{"formula": "ordered PtGe₁.₅Si₀.₅", "sg": "Aem2", "xc": "PET-OMat-S (machine-learned potential)", "ΔHf [eV atom⁻¹]": -0.29}
{"formula": "B₄NP₂As", "sg": "Pmm2", "case": "at 2 GPa", "xc": "GFN1-xTB (tight binding)", "remark": "doubtful: it relaxed to a cell whose proportions differ from the given one's by over 8%", "volume per atom [Å3/atom]": 13.3}
{"formula": "W₅Ta", "sg": "P4/mmm", "case": "-2% biaxial strain in the (001) plane", "xc": "SG4", "electronic DOS in a window of about ±0.2 eV centered on the Fermi energy [states/eV per atom]": 0.397, "elastic strain energy [meV per atom]": 22.71, "⟨σ∥⟩ (tension positive) [GPa]": -11.65}
{"formula": "Cu2SiSe3", "sg": "Cm", "case": "Imm2 order", "xc": "PET-OMat-S (machine-learned potential)", "energy relative to the ordered Cc structure [meV per atom]": 2.157}
{"formula": "ordered Hf₀.₂₅Zr₀.₇₅O₂", "sg": "I-42m", "case": "+1.5% biaxial strain in the (100) plane", "xc": "HSE06", "calculated band gap [eV]": 5.65}
{"formula": "InYZn", "sg": "P-62m", "xc": "PET-MAD-S 1.6 (machine-learned potential)", "volume per atom [Å3/atom]": 22.2}
{"formula": "ordered Sn₁.₅Ge₂.₅Pb₃", "sg": "Cm", "xc": "r2SCAN", "ΔHf [eV atom⁻¹]": 0.16}
{"formula": "Na₃VSSe₃", "sg": "R3m", "case": "on the lattice of Ag3VSSe3", "xc": "HSE06", "calculated band gap [eV]": 2.50}
{"formula": "PtPd₅As", "sg": "P4/mmm", "case": "+0.75% biaxial strain in the (001) plane", "xc": "r2SCAN", "volume per atom [Å3/atom]": 15.8}
{"formula": "CH8N4O4Se", "sg": "P-1", "xc": "rVV10", "minimum optical phonon frequency ω_min at the Γ point (imaginary modes negative) [cm-1]": 48.28}
{"formula": "HfZr₂VN₄", "sg": "Cm", "case": "-0.75% uniaxial strain along [100]", "xc": "HSE06", "calculated band gap [eV]": 0.00}
{"formula": "Ta₄Ru₂NiAl₉", "sg": "P4mm", "case": "-1.5% biaxial strain in the (001) plane", "xc": "HSE06", "volume per atom [Å3/atom]": 14.9}